Q: What does GFN1-xTB (tight binding) give for W2SSe3 (P3m1)?
A: The calculated bandgap is 1.40 eV.

Task: estimate the PBEsol result for monoclinic IrPt₂PdSi₄ (Pm) (under uniaxial strain of -1% in the [010] direction).
Answer: lattice parameter a 5.504 Å, b-axis lattice constant 3.515 Å, c 6.008 Å, calculated density 11.45 g cm⁻³, mean nearest-neighbour distance 2.408 Å and shortest Pd–neighbor distance in the first coordination shell 2.400 Å

Task: estimate the PBE result for HfZrSi2O8 (I-4m2) (+3% biaxial strain in the (001) plane).
Answer: calculated direct gap Eg,dir 4.956 eV

Task: estimate the LDA (VWN) result for an isolated sheet of Zr₂S₃Se (-0.8% in-plane biaxial strain).
Answer: calculated direct gap Eg,dir 0.998 eV